AuPTe (space group P2_12_12_1)
functional: r2SCAN+D4
formation energy from the elements: 0.0 eV/atom

Ra2PbMoO6 (space group I4/m)
functional: r²SCAN
cell volume per atom: 17 Å3/atom

Mn(SeO3)2 (space group P21/c)
functional: r2SCAN+U
formation energy from the elements: -1.2 eV/atom

Cs2MnCrO4 (space group I-4)
functional: r2SCAN+rVV10
cell volume per atom: 18 Å3/atom

TaOF3 (space group Cmcm)
functional: r2SCAN+rVV10
calculated density: 6.60 g cm⁻³
decomposition energy (negative if stable): -46 meV/atom
cohesive energy per atom: 6.21 eV/atom

Co(HF2)F (space group C2/c)
functional: r²SCAN
formation energy from the elements: -1.9 eV/atom

Mg2SiN3 (space group Cmc21)
functional: r²SCAN
formation energy from the elements: -1.0 eV/atom

EuCoO3 (space group Pnma)
functional: r²SCAN
magnetic moment per atom: 1.2 μB per atom